Computed values

When a polar o-phase (Pca21) HfO2 (010) film with 6 layers of metal ions and vacuum on both sides (polar axis c, 2×1 cell, bare, doped with 1 Ti for Hf per 53 Å² cell, dopants in the second cation layer at the face with the higher vacuum level before doping) is calculated with PBEsol on r²SCAN+rVV10 geometries (remark: not checked against measurements), the solution energy relative to rutile TiO2 and monoclinic HfO2 is -0.318 eV per Ti and the doping-induced change in the vacuum-level step (face with the higher undoped vacuum level minus face with the lower) is -0.13 eV. We ran one-shot HSE06 on r²SCAN+rVV10 orbitals and geometries on a free-standing (111) film of 6 cation layers cut from monoclinic (P21/c) Hf0.5Zr0.5O2 (Hf and Zr in alternate planes, bare, doped with 1 Ti for Hf per 49 Å² cell, dopants in the second cation layer) (remark: not checked against measurements) and found that its solution energy relative to rutile TiO2 and monoclinic HfO2 is 0.199 eV per Ti.